First-principles data

According to LDA, a freestanding sheet of trigonal YHBrI [P-3m1, No. 164] (1 layer) (remark: doubtful) has an ionization potential of 6.29 eV.

At the PBEsol level, rhombohedral Ti2Cr2C3N [R-3m, No. 166] shows a lowest optical phonon at the zone centre (negative if imaginary) of 120.8 cm⁻¹.

According to r²SCAN, the (010) face of orthorhombic ordered Hg0.25Zn0.75S0.25Te0.75 [Amm2, No. 38] (12.7 Å film) has an ionization potential of 5.40 eV.

At the SOGGA level, the (110) face of tetragonal Sc4AuGa3 [P4/mmm, No. 123] (11.8 Å film) (remark: doubtful: it includes the strain energy of another functional's geometry) shows a surface energy of 1.40 J/m².